[PBEsol+D3] Ga3AlP4 [P-1], neutral P interstitial, 32-atom cell (remark: doubtful): total magnetic moment per cell = 0.269 μB, largest atomic spin magnetic moment = 0.045 μB
[HSE06 hybrid DFT] Mg3Cd3S5Se [Pm], neutral magnesium vacancy (V_Mg) (site 1 of 3), 24-atom cell (remark: doubtful): total magnetic moment per cell = 2 μB
[DFT (PBEsol)] Cs2LiSb [Cmcm], Ge substituting for Sb, 1 in 8: total magnetic moment per cell = 1 μB, largest atomic spin magnetic moment = 0.281 μB
[r2SCAN meta-GGA] TiPd6Ni [P4/mmm], neutral palladium vacancy (V_Pd) (site 2 of 2), 32-atom cell (remark: doubtful: the cells may be in different spin or electronic states, so their differences needn't come from the stated change): total magnetic moment per cell = 6.628 μB
[HSE06 hybrid DFT] Cr2Ti3NbN6 [P3m1], substitutional molybdenum impurity at the niobium site (Mo_Nb), 1 in 4: total magnetic moment per cell = 20.14 μB, largest atomic spin magnetic moment = 2.576 μB
[WC] Ba2OsHO6 [Cm], substitutional potassium impurity at the barium site (K_Ba), 1 in 10 (remark: not the ground state; doubtful: the moment doesn't fit the electron count, so bands are partly filled on this k-mesh): total magnetic moment per cell = 3.849 μB, largest atomic spin magnetic moment = 0.492 μB
[vdW-DF-cx] NiHgF6 [R-3], substitutional iridium impurity at the nickel site (Ir_Ni), 1 in 4: total magnetic moment per cell = 1 μB, largest atomic spin magnetic moment = 0.735 μB
[MN15-L] Ba2SiO2S2 [P2_1/m], substitutional arsenic impurity at the sulfur site (As_S) (5-fold site), 1 in 8: total magnetic moment per cell = 1 μB, largest atomic spin magnetic moment = 0.400 μB